Calculated properties

## TiGeO4 (space group P-421m), neutral Ge vacancy, 24-atom cell, from the pure elements
RPBE results
remark: doubtful: it includes the strain energy of another functional's geometry
formation enthalpy: 9.89 eV